Calculated properties

| formula | system | functional | remark | absolute IR intensity A per cell (E-field perpendicular to the surface) [km/mol] |
|---|---|---|---|---|
| Q³ α-cristobalite SiO2(101) surface (4.9 SiOH nm⁻²) | band of the bend of CH bonded to two C and Ru (mixed with the C-C stretch of CH bonded to two C and Ru; the 3rd highest in wavenumber of 5 such; 2 modes per cell) at the reacting site after the step O-H* + RuCp2 → O-Ru(C5H5)* + CpH, simulation cell of 1.6 nm² | rev-vdW-DF2 | not checked against measurements; the product may have lower forms | 1.6 |